First-principles data

vitreous Al3O3N, reaction Al-N + H2 → Al-H + H-N of one molecule with one Al-N bond, at one 1.92 Å Al–N bond selected for a low transition-state energy, attacked Al coordinated by 1 O and 3 N, leaving N by 4 Al at 101°, 106° and 133° to that bond
functional: transition-state theory on r2SCAN+rVV10
remark: not checked against measurements; a learned potential made the glass; other bonds change too; the search is unsure in glasses with a metal; no tunnelling or back reaction
log10 of the rate constant in s⁻¹ (once the molecule is beside the bond, 400 °C): 6.7
log10 of the rate per bond in s⁻¹ (in equilibrium with the gas at 1 bar, 400 °C): -5.2
log10 of the rate constant in s⁻¹ (once the molecule is beside the bond, 900 °C): 9.0
log10 of the rate per bond in s⁻¹ (in equilibrium with the gas at 1 bar, 900 °C): -0.2

outward diffusion of H at the Mo(111) surface, the most weakly bound atom of an adsorbed layer of 9.7 H atoms/nm² (5 per cell), with the others left on the surface, from its most stable site 2.15 to 4.3 Å deep to that up to 2.15 Å deep, no tunneling
functional: RPBE + harmonic transition-state theory on rescaled rev-vdW-DF2 geometries and vibrations
remark: not checked against measurements
log10 of the rate constant in s⁻¹ (200 °C): 11.6
log10 of the rate constant in s⁻¹ (300 °C): 11.9
log10 of the rate constant in s⁻¹ (400 °C): 12.2